Simulation summary

Task: estimate the rev-vdW-DF2 result for SiH(CH₃)₃(ads) → Si(CH₃)₃(ads) + H(ads) on Ir(111) at a Si precoverage of 7.8 nm⁻² (1.03 nm² cell) (remark: this method missed its lab check on clean surfaces' barriers; the clean surface's value is doubtful).
Answer: energy of the transition state less that on the clean surface, both relative to the gas 0.17 eV

Task: estimate the optB88-vdW//rev-vdW-DF2 result for the dissociation of adsorbed ScI₃ into adsorbed ScI₂ and I on CH₃-precovered Al/Sc-terminated Al₃Sc(111) (8.6 CH₃/nm²) (1.16 nm² cell) (remark: the same calculation in rev-vdW-DF2 missed its lab check on clean surfaces' barriers; it binds differently on the clean surface).
Answer: energy of the transition state less that on the clean surface, both relative to the gas 3.01 eV

Q: What does RPBE//rev-vdW-DF2 give for the reaction H₂* → 2 H* on H-precovered (11.7 nm⁻²), Al/Ir-terminated IrAl(110) (1.02 nm² cell) (remark: the clean surface's value is doubtful; it binds differently on the clean surface)?
A: The energy of the transition state less that on the clean surface, both relative to the gas is 0.96 eV.

Q: What does optB88-vdW//rev-vdW-DF2 give for cleavage of MoOCl₄* into MoCl₄* + O* on a tetragonal MoSi₂(112) slab terminated by Si and pre-covered by 6.5 CH₃ per nm² (1.24 nm² cell) (remark: the same calculation in rev-vdW-DF2 missed its lab check on clean surfaces' barriers; the layer has a lower arrangement that the search missed; the saddle has no imaginary mode on a rigid slab; the surface itself rearranges; the layer rearranges into a higher form than its reference, and a lower one may exist; may include a further rebuilding of the surface; the clean surface's value is doubtful)?
A: The energy of the transition state less that on the clean surface, both relative to the gas is 2.51 eV.